## ZnP2S6 [C2/c], S on Zn's site, in the growth that favours it most
r2SCAN with HSE06 band edges results
remark: further charges may be stable
formation energy (E<sub>F</sub> = E<sub>g</sub>/2): 1.17 eV